Formula	Method	Remark	Result
one Ir atom on free-standing pristine monolayer 1H-NbS2	RPBE on rev-vdW-DF2 geometries	not checked against measurements	permeation barrier across the sheet, referenced to the lowest-energy site 3.17 eV
CH3C(C)C(C)CHCHCC(a) → CH2C(C)C(C)CHCHCC(a) + H(a) on the Ru(0001) facet	harmonic transition-state theory on rev-vdW-DF2	this method missed its lab check on barriers	200 °C forward rate constant, log10(k/s⁻¹) 5.8; 300 °C forward rate constant, log10(k/s⁻¹) 7.0; 400 °C forward rate constant, log10(k/s⁻¹) 7.9; log10 of the site-normalized backward rate constant in s⁻¹ at unit coverages, 300 °C 5.4